(0001)-oriented wurtzite AlN between shorted (111)-oriented platinum electrodes, 8 cation planes thick, fcc Pt strained to fit the film, abrupt single-domain model, with 1 N removed and 1 O added for each outermost cation at its top interface, polarized away from the top interface by PBEsol with a finer k-mesh on r²SCAN+rVV10 geometries (remark: not checked against measurements; an electrode reconstructed; an electrode reconstructed in the reference capacitor; includes any change in the interface's reconstruction) => ΔE relative to the stoichiometric interface, N2 and O2 references at 0 K, uncorrected -2.99 eV per N replaced